Within DFT-LDA, YHF (F-43m, cubic) (under an applied pressure of 8 GPa) is found to have a mean atomic volume of 11.5 Å3/atom.